Compound, Symmetry, System, Theory, Ionization energy [eV]
MgZn3SSe3, P3m1, "(11-20) surface, 9.9 Å film", r2SCAN meta-GGA, 6.17